Relaxed structures from a DFT study of Mo on Al's site in GaAlSb2 (P-4m2)

They can include metastable forms and reference structures, such as a clean host or a free molecule. Learned potentials proposed many of the starting structures, and made any amorphous part.

A periodic cell (Al11Ga12MoSb24, charge +3, net moment 2 μB), relaxed in DD-RSH-CAM:
48
Lattice="-4.3383 -8.6766 -6.1288 4.3383 -8.6766 6.1288 -8.6766 4.3383 6.1288" pbc="T T T"
Al -6.519 -6.507 -3.058
Mo -2.182 -6.471 -3.046
Sb -2.162 -13.005 -1.514
Sb -6.517 -8.691 -1.526
Sb -2.169 -8.685 -1.523
Sb -6.519 -4.336 -1.522
Sb -2.168 -4.286 -1.492
Ga -4.329 -13.015 -0.01
Ga -4.362 -8.674 -0.01
Ga -8.692 -4.367 -0.022
Ga -4.366 -4.344 0
Sb -0.016 -15.187 1.528
Sb -4.342 -10.837 1.55
Sb -8.678 -6.526 1.537
Sb -4.332 -6.51 1.543
Sb -8.686 -2.175 1.507
Sb -4.354 -2.182 1.546
Sb -0.004 -10.826 1.559
Sb 0.01 -6.509 1.551
Sb -0.004 -2.173 1.552
Al -6.512 -10.847 3.043
Al -10.84 -6.512 3.045
Al -6.508 -6.515 3.033
Al -2.159 -6.508 3.04
Al -2.178 -2.173 3.04
Al -2.175 -10.839 3.054
Al 2.174 -6.501 3.076
Al -6.525 -2.175 3.053
Sb -6.513 -13.017 4.598
Sb -6.509 -8.672 4.601
Sb -2.16 -8.669 4.618
Sb 2.17 -8.671 4.619
Sb -6.502 -4.348 4.6
Sb -2.16 -4.339 4.614
Sb -6.509 -0.013 4.594
Ga -4.341 -8.661 6.102
Ga 0.007 -8.677 6.128
Ga -8.664 -8.645 6.116
Ga -8.656 -4.332 6.118
Ga -4.329 -4.34 6.104
Ga -8.644 0.001 6.131
Ga -4.343 -0.012 6.106
Ga -8.664 4.316 6.109
Sb -4.33 -6.506 7.67
Sb -0.003 -6.513 7.676
Sb -4.346 -2.176 7.682
Al -6.496 -6.479 9.174
Al -2.167 -6.506 9.178

A periodic cell (Al11Ga12MoSb24, charge -3, net moment 2 μB), relaxed in DD-RSH-CAM:
48
Lattice="-4.3383 -8.6766 -6.1288 4.3383 -8.6766 6.1288 -8.6766 4.3383 6.1288" pbc="T T T"
Al -6.521 -6.53 -3.096
Al -2.16 -10.71 -3.009
Sb -2.201 -12.958 -1.598
Sb -6.444 -4.372 -1.565
Sb -6.469 -8.656 -1.496
Sb -2.133 -8.517 -1.52
Sb -2.144 -4.474 -1.488
Ga -4.331 -13.022 0.01
Ga -0.045 -13.038 -0.035
Ga -8.677 -8.653 0.006
Ga -4.253 -8.687 0.048
Ga -0.029 -8.718 0.048
Ga -8.6 -4.312 -0.011
Ga -4.282 -4.303 0.039
Ga -0.022 -4.275 0.05
Sb -0.117 -15.205 1.441
Sb 0.007 -10.913 1.537
Sb -8.683 -6.488 1.545
Sb 0.025 -6.493 1.516
Sb -8.654 -2.182 1.537
Sb -4.359 -10.878 1.564
Sb -4.354 -6.487 1.557
Sb -4.32 -2.124 1.572
Sb 0.025 -2.102 1.56
Mo -10.92 -2.148 2.947
Al -2.144 -6.478 3.034
Al 2.149 -10.985 3.112
Al -6.527 -10.865 3.082
Al -2.156 -10.877 3.06
Al -6.511 -6.506 3.084
Al 2.15 -6.505 3.082
Al -6.509 -2.151 3.059
Al -2.14 -2.129 3.088
Sb -2.143 -8.659 4.527
Sb 2.159 -8.737 4.521
Sb -6.493 -13.029 4.605
Sb -6.509 -8.684 4.595
Sb -6.531 -4.327 4.6
Sb -2.172 -4.328 4.595
Sb -6.529 0.012 4.603
Ga -4.287 -8.726 6.114
Ga 0.014 -8.674 6.111
Ga 4.309 -8.68 6.087
Ga -4.359 -4.362 6.141
Sb -4.383 -6.543 7.659
Sb -0.047 -6.52 7.663
Sb -4.355 -2.171 7.659
Al -2.214 -6.505 9.191

A periodic cell (Al11Ga12MoSb24, charge -3, net moment 4 μB), relaxed in DD-RSH-CAM:
48
Lattice="-4.3383 -8.6766 -6.1288 4.3383 -8.6766 6.1288 -8.6766 4.3383 6.1288" pbc="T T T"
Al -6.503 -6.529 -3.128
Mo -2.228 -6.479 -3.092
Al -2.164 -10.781 -3.018
Sb -2.219 -13.003 -1.604
Sb -6.445 -4.375 -1.581
Sb -6.47 -8.652 -1.524
Sb -2.135 -8.674 -1.496
Sb -2.13 -4.306 -1.472
Ga -0.063 -13.063 -0.04
Ga -8.662 -8.65 0.004
Ga -4.272 -8.705 0.035
Ga -0.009 -8.731 0.041
Ga -8.595 -4.308 -0.008
Ga -4.287 -4.296 0.021
Ga 0.001 -4.253 0.049
Sb -0.077 -15.213 1.445
Sb -0.001 -10.924 1.539
Sb -4.335 -6.493 1.541
Sb 0.013 -6.491 1.491
Sb -8.654 -2.177 1.531
Sb -4.37 -10.878 1.582
Sb -8.687 -6.485 1.556
Sb -4.333 -2.138 1.586
Sb 0.028 -2.09 1.581
Al -2.134 -6.48 3.033
Al -6.526 -10.865 3.101
Al -2.156 -10.871 3.056
Al 2.13 -10.906 3.094
Al -6.5 -6.514 3.075
Al -6.518 -2.15 3.056
Al -2.143 -2.135 3.081
Sb -2.133 -8.662 4.525
Sb 2.133 -8.689 4.508
Sb -6.501 -13.036 4.615
Sb -6.511 -8.681 4.606
Sb -6.525 -4.331 4.589
Sb -2.175 -4.327 4.587
Sb -6.521 0.014 4.6
Ga -4.276 -8.725 6.122
Ga 0.015 -8.676 6.125
Ga 4.284 -8.67 6.079
Ga -4.354 -4.362 6.144
Ga -0.002 -4.348 6.143
Sb -4.394 -6.541 7.673
Sb -0.059 -6.518 7.68
Sb -4.341 -2.168 7.662
Al -2.221 -6.501 9.194
Al -6.523 -2.165 9.169

A periodic cell (Al11Ga12MoSb24, charge -2, net moment 1 μB), relaxed in DD-RSH-CAM:
48
Lattice="-4.3383 -8.6766 -6.1288 4.3383 -8.6766 6.1288 -8.6766 4.3383 6.1288" pbc="T T T"
Ga -4.347 -8.662 -6.109
Al -6.576 -6.514 -3.056
Al -2.142 -10.792 -3.02
Sb -2.132 -8.55 -1.601
Sb -2.14 -4.464 -1.6
Sb -2.159 -12.995 -1.542
Sb -6.467 -8.668 -1.509
Sb -6.483 -4.351 -1.526
Ga -4.324 -13.013 0.015
Ga -0.008 -13.044 0.027
Ga -8.654 -8.669 0.011
Ga -4.244 -8.684 0
Ga -0.036 -8.706 -0.005
Ga -8.625 -4.308 0.048
Ga -4.259 -4.324 -0.02
Ga -0.039 -4.311 -0.008
Sb 0.005 -10.868 1.547
Sb -4.332 -6.494 1.532
Sb 0.026 -6.507 1.511
Sb -4.267 -2.165 1.548
Sb 0.057 -2.152 1.538
Sb -0.097 -15.197 1.568
Sb -4.346 -10.854 1.56
Sb -8.652 -6.513 1.558
Sb -8.598 -2.175 1.621
Mo -10.868 -2.166 2.918
Al -2.141 -6.493 3.042
Al -6.505 -10.856 3.106
Al -2.162 -10.862 3.078
Al 2.154 -10.903 3.106
Al -6.479 -6.507 3.094
Al 2.16 -6.507 3.082
Al -6.417 -2.159 3.081
Al -2.104 -2.144 3.075
Sb -6.487 -13.02 4.639
Sb -6.493 -8.678 4.627
Sb -2.149 -8.661 4.57
Sb 2.177 -8.698 4.582
Sb -6.493 -4.329 4.617
Sb -2.153 -4.331 4.593
Sb -6.504 0.001 4.62
Ga 0.012 -8.683 6.133
Ga -4.289 -8.726 6.164
Ga -4.324 -4.351 6.15
Sb -4.361 -6.525 7.676
Sb -0.061 -6.512 7.667
Sb -4.331 -2.167 7.678
Al -2.205 -6.504 9.226

A periodic cell (Al11Ga12MoSb24, charge -2, net moment 5 μB), relaxed in DD-RSH-CAM:
48
Lattice="-4.3383 -8.6766 -6.1288 4.3383 -8.6766 6.1288 -8.6766 4.3383 6.1288" pbc="T T T"
Al -6.507 -6.527 -3.112
Al -2.143 -10.803 -3.008
Sb -2.196 -13.013 -1.577
Sb -6.446 -4.376 -1.561
Sb -6.471 -8.662 -1.513
Sb -2.147 -8.694 -1.483
Sb -2.133 -4.317 -1.483
Ga -0.05 -13.065 -0.01
Ga -4.334 -13.023 0.015
Ga -8.655 -8.656 0.018
Ga -4.285 -8.712 0.03
Ga -0.015 -8.729 0.028
Ga -8.594 -4.315 0.006
Ga -4.281 -4.304 0.014
Ga -0.01 -4.265 0.035
Sb -0.065 -15.212 1.474
Sb 0.018 -10.91 1.541
Sb -4.315 -6.504 1.532
Sb 0.033 -6.495 1.483
Sb -8.564 -2.168 1.507
Sb -4.356 -10.875 1.582
Sb -8.654 -6.491 1.564
Sb -4.29 -2.144 1.576
Sb 0.062 -2.107 1.569
Al -2.12 -6.484 3.031
Mo -10.835 -2.166 3.01
Al -6.507 -10.867 3.127
Al -2.148 -10.866 3.07
Al 2.141 -10.891 3.111
Al -6.473 -6.518 3.092
Al 2.161 -6.505 3.054
Al -6.463 -2.148 3.071
Al -2.11 -2.143 3.081
Sb -2.136 -8.652 4.546
Sb 2.138 -8.682 4.539
Sb -6.498 -8.682 4.636
Sb -6.507 -4.331 4.606
Sb -2.164 -4.331 4.596
Sb -6.508 0.011 4.625
Sb -6.495 -13.033 4.654
Ga -4.274 -8.705 6.132
Ga 0.006 -8.675 6.133
Ga 4.284 -8.661 6.106
Ga -4.338 -4.355 6.152
Sb -4.368 -6.531 7.685
Sb -0.049 -6.515 7.683
Sb -4.318 -2.166 7.678
Al -2.206 -6.499 9.226

A periodic cell (Al11Ga12MoSb24, charge -1, net moment 2 μB), relaxed in DD-RSH-CAM:
48
Lattice="-4.3383 -8.6766 -6.1288 4.3383 -8.6766 6.1288 -8.6766 4.3383 6.1288" pbc="T T T"
Al -6.63 -6.508 -3.048
Sb -2.155 -8.621 -1.595
Sb -2.16 -4.384 -1.588
Sb -2.168 -12.999 -1.541
Sb -6.499 -8.67 -1.522
Sb -6.511 -4.339 -1.537
Ga -0.014 -17.325 0.019
Ga -4.341 -13.006 0.001
Ga -0.013 -13.045 0.022
Ga -8.675 -8.677 0.008
Ga -4.294 -8.676 -0.011
Ga -0.029 -8.691 -0.019
Ga -8.652 -4.3 0.034
Ga -4.304 -4.333 -0.023
Ga -0.027 -4.323 -0.016
Sb -0.019 -10.856 1.525
Sb -4.354 -10.844 1.54
Sb -8.654 -6.506 1.534
Sb -4.344 -6.498 1.528
Sb 0.01 -6.507 1.514
Sb -4.272 -2.169 1.527
Sb 0.029 -2.155 1.524
Sb -0.142 -15.189 1.596
Sb -8.574 -2.172 1.624
Mo -10.872 -2.161 2.948
Al -2.158 -6.496 3.042
Al -2.177 -10.852 3.065
Al 2.144 -10.861 3.054
Al -6.516 -10.85 3.084
Al -10.826 -6.488 3.057
Al -6.495 -6.514 3.085
Al 2.158 -6.505 3.067
Al -6.401 -2.165 3.083
Al -2.124 -2.151 3.068
Sb -6.505 -13.01 4.623
Sb -6.505 -8.685 4.618
Sb -2.165 -8.665 4.566
Sb 2.167 -8.687 4.587
Sb -6.501 -4.336 4.601
Sb -2.168 -4.332 4.583
Sb -6.509 0.002 4.603
Ga -0.006 -8.681 6.123
Ga -4.335 -4.351 6.136
Ga -4.308 -8.728 6.151
Sb -0.084 -6.508 7.649
Sb -4.363 -6.527 7.658
Sb -4.342 -2.175 7.666
Al -2.219 -6.499 9.216

A periodic cell (Al11Ga12MoSb24, charge -1, net moment 4 μB), relaxed in DD-RSH-CAM:
48
Lattice="-4.3383 -8.6766 -6.1288 4.3383 -8.6766 6.1288 -8.6766 4.3383 6.1288" pbc="T T T"
Al -6.551 -6.52 -3.099
Sb -2.209 -12.975 -1.589
Sb -6.484 -4.364 -1.56
Sb -6.496 -8.665 -1.526
Sb -2.168 -4.393 -1.474
Sb -2.158 -8.635 -1.449
Ga -0.056 -13.026 -0.041
Ga -8.674 -8.664 0.012
Ga -4.33 -8.699 0.035
Ga 0.006 -8.706 0.034
Ga -8.63 -4.319 -0.005
Ga -4.334 -4.323 0.023
Ga -0.002 -4.305 0.02
Sb -0.116 -15.169 1.467
Sb -0.005 -10.892 1.53
Sb -8.655 -6.489 1.544
Sb -4.344 -6.507 1.543
Sb 0.029 -6.5 1.515
Sb -8.571 -2.155 1.495
Sb 0.032 -2.123 1.534
Sb -4.366 -10.87 1.563
Sb -4.295 -2.149 1.553
Al -2.144 -6.485 3.032
Mo -10.864 -2.185 2.981
Al -6.52 -10.862 3.103
Al -2.171 -10.856 3.063
Al 2.143 -10.93 3.076
Al -6.495 -6.514 3.094
Al 2.163 -6.506 3.066
Al -10.83 -6.422 3.078
Al -6.464 -2.155 3.058
Al -2.126 -2.151 3.071
Sb -2.148 -8.651 4.543
Sb -6.507 -13.027 4.629
Sb -6.508 -8.686 4.617
Sb 2.15 -8.712 4.552
Sb -6.511 -4.327 4.596
Sb -2.179 -4.332 4.587
Sb -6.511 0.005 4.604
Ga -4.292 -8.692 6.106
Ga -0.004 -8.677 6.122
Ga 4.299 -8.656 6.107
Ga -4.347 -4.347 6.142
Ga -0.01 -4.339 6.129
Sb -4.364 -6.53 7.663
Sb -0.059 -6.51 7.661
Sb -4.336 -2.167 7.671
Al -2.21 -6.503 9.211

A periodic cell (Al11Ga12MoSb24, net moment 1 μB), relaxed in DD-RSH-CAM:
48
Lattice="-4.3383 -8.6766 -6.1288 4.3383 -8.6766 6.1288 -8.6766 4.3383 6.1288" pbc="T T T"
Al -6.506 -6.505 -3.053
Mo -2.166 -6.495 -3.017
Sb -2.158 -13.012 -1.533
Sb -6.505 -8.671 -1.532
Sb -2.179 -8.692 -1.545
Sb -6.514 -4.334 -1.535
Sb -2.171 -4.31 -1.533
Ga -4.332 -13.011 0
Ga -4.341 -8.685 0.018
Ga -0.012 -8.69 -0.001
Ga -13.009 -4.34 -0.001
Ga -8.685 -4.333 -0.006
Ga -4.345 -4.327 0.009
Ga -0.002 -4.324 0.006
Sb -4.341 -10.855 1.545
Sb 0 -10.854 1.533
Sb -8.674 -6.508 1.516
Sb -4.341 -6.501 1.532
Sb 0.005 -6.508 1.524
Sb -8.71 -2.166 1.547
Sb -4.356 -2.165 1.548
Sb -0.012 -2.158 1.54
Sb 0.032 -15.192 1.566
Al -10.843 -6.519 3.038
Al -6.517 -10.848 3.066
Al -2.165 -10.844 3.07
Al -6.512 -6.5 3.06
Al -2.163 -6.497 3.055
Al 2.166 -6.507 3.064
Al -6.526 -2.171 3.081
Al -2.178 -2.162 3.075
Sb -6.513 -13.019 4.584
Sb -6.509 -8.673 4.58
Sb -2.161 -8.666 4.58
Sb 2.17 -8.68 4.599
Sb -6.512 -4.341 4.598
Sb -2.164 -4.337 4.591
Sb -6.517 0.003 4.592
Ga -8.663 -8.682 6.131
Ga -4.334 -8.683 6.111
Ga -0.003 -8.684 6.132
Ga -4.336 -4.338 6.126
Ga -4.344 -0.004 6.123
Sb -4.323 -6.516 7.644
Sb 0.01 -6.509 7.653
Sb -4.344 -2.17 7.656
Al -6.494 -6.492 9.163
Al -2.16 -6.511 9.188

A periodic cell (Al11Ga12MoSb24, net moment 3 μB), relaxed in HSE06:
48
Lattice="-4.3383 -8.6766 -6.1288 4.3383 -8.6766 6.1288 -8.6766 4.3383 6.1288" pbc="T T T"
Al -6.643 -6.505 -3.043
Sb -2.146 -8.628 -1.558
Sb -2.15 -4.382 -1.553
Sb -2.182 -12.995 -1.543
Sb -6.508 -8.675 -1.531
Sb -6.524 -4.33 -1.527
Ga -0.026 -13.007 0.001
Ga -8.665 -8.694 0.016
Ga -4.324 -8.657 -0.019
Ga -8.671 -4.335 0.036
Ga -4.327 -4.344 -0.021
Sb -0.183 -15.175 1.544
Sb -4.345 -10.833 1.515
Sb -0.026 -10.842 1.518
Sb -8.639 -6.523 1.535
Sb -4.333 -6.503 1.523
Sb 0.008 -6.503 1.527
Sb -4.256 -2.173 1.507
Sb 0.032 -2.154 1.509
Sb -8.534 -2.179 1.603
Mo -10.881 -2.164 2.918
Al -10.819 -6.483 3.041
Al -6.503 -10.85 3.074
Al 2.139 -10.863 3.05
Al -2.188 -10.839 3.064
Al -6.483 -6.529 3.092
Al -2.162 -6.503 3.061
Al 2.168 -6.503 3.068
Al -6.369 -2.182 3.09
Al -2.118 -2.163 3.062
Sb -6.509 -13.004 4.631
Sb -6.506 -8.7 4.632
Sb -2.176 -8.672 4.597
Sb 2.148 -8.684 4.59
Sb -6.482 -4.351 4.611
Sb -2.168 -4.334 4.591
Sb -6.487 -0.01 4.608
Ga -0.012 -8.671 6.133
Ga 4.31 -8.663 6.128
Ga -4.324 -4.357 6.145
Ga -8.667 -4.328 6.121
Ga -0.009 -4.327 6.128
Ga -8.668 0.001 6.121
Ga -4.326 -8.705 6.163
Sb -0.088 -6.499 7.65
Sb -4.356 -6.522 7.67
Sb -4.336 -2.185 7.668
Al -2.212 -6.505 9.226

A periodic cell (Al11Ga12MoSb24, net moment 3 μB), relaxed in DD-RSH-CAM:
48
Lattice="-4.3383 -8.6766 -6.1288 4.3383 -8.6766 6.1288 -8.6766 4.3383 6.1288" pbc="T T T"
Al -6.668 -6.506 -3.036
Sb -2.158 -8.63 -1.57
Sb -2.147 -4.384 -1.577
Sb -2.183 -12.999 -1.549
Sb -6.517 -8.678 -1.537
Sb -6.528 -4.327 -1.534
Ga -0.029 -13.019 0.008
Ga -8.664 -8.69 0.029
Ga -4.333 -8.66 -0.019
Ga -4.321 -4.355 -0.035
Ga -8.666 -4.32 0.052
Sb -4.351 -10.834 1.521
Sb -0.032 -10.842 1.518
Sb -8.634 -6.516 1.55
Sb -4.335 -6.507 1.53
Sb 0.002 -6.501 1.526
Sb -4.236 -2.179 1.499
Sb 0.037 -2.16 1.51
Sb -0.203 -15.181 1.564
Sb -8.504 -2.164 1.62
Mo -10.877 -2.171 2.892
Al 2.134 -10.858 3.042
Al -10.819 -6.487 3.042
Al -6.502 -10.85 3.081
Al -2.191 -10.837 3.061
Al -6.48 -6.531 3.101
Al -2.163 -6.499 3.058
Al 2.161 -6.504 3.065
Al -6.335 -2.184 3.091
Al -2.108 -2.164 3.061
Sb -6.504 -13 4.635
Sb -6.504 -8.703 4.636
Sb -2.175 -8.668 4.585
Sb 2.149 -8.685 4.582
Sb -6.482 -4.35 4.607
Sb -2.171 -4.334 4.585
Sb -6.476 -0.012 4.602
Ga -0.012 -8.671 6.129
Ga 4.309 -8.661 6.132
Ga -8.678 -4.326 6.111
Ga -0.012 -4.328 6.127
Ga -8.667 -0.001 6.108
Ga -4.317 -8.7 6.166
Ga -4.325 -4.351 6.151
Sb -4.355 -6.516 7.679
Sb -0.102 -6.501 7.654
Sb -4.337 -2.182 7.683
Al -2.216 -6.502 9.236

A periodic cell (Al11Ga12MoSb24, atomic moments summing to 2.4 μB), relaxed in r2SCAN+rVV10:
48
Lattice="-4.3383 -8.6766 -6.1288 4.3383 -8.6766 6.1288 -8.6766 4.3383 6.1288" pbc="T T T"
Al -6.617 -6.511 -3.051
Sb -2.154 -8.631 -1.555
Sb -2.172 -13.003 -1.53
Sb -6.509 -8.679 -1.529
Sb -2.183 -4.373 -1.535
Sb -6.52 -4.331 -1.534
Ga -0.013 -17.338 0.009
Ga -4.341 -13.001 -0.003
Ga -0.02 -13.007 0.015
Ga -4.33 -8.667 -0.015
Ga -8.666 -4.352 0.011
Ga -4.35 -4.328 0.001
Sb -4.347 -10.836 1.514
Sb -0.02 -10.838 1.521
Sb -8.647 -6.529 1.521
Sb -4.333 -6.504 1.52
Sb 0.003 -6.498 1.519
Sb -4.265 -2.156 1.513
Sb 0.031 -2.155 1.512
Sb -0.126 -15.178 1.565
Sb -8.539 -2.195 1.567
Al -10.817 -6.491 3.043
Mo -10.84 -2.156 2.951
Al 2.148 -10.854 3.058
Al -6.506 -10.844 3.072
Al -2.187 -10.837 3.065
Al -6.49 -6.525 3.084
Al -2.163 -6.507 3.061
Al 2.167 -6.504 3.062
Al -6.389 -2.177 3.088
Al -2.119 -2.165 3.066
Sb -6.51 -13.004 4.625
Sb -6.513 -8.693 4.632
Sb -2.175 -8.673 4.602
Sb 2.159 -8.674 4.607
Sb -6.489 -4.351 4.611
Sb -2.163 -4.339 4.596
Sb -6.502 -0.003 4.606
Ga -0.009 -8.663 6.133
Ga -4.327 -4.358 6.135
Ga -8.67 -4.329 6.122
Ga -8.68 0.009 6.115
Ga -4.336 -0.025 6.132
Ga -4.333 -8.706 6.153
Sb -0.072 -6.493 7.646
Sb -4.358 -6.525 7.658
Sb -4.337 -2.189 7.657
Al -2.21 -6.503 9.216
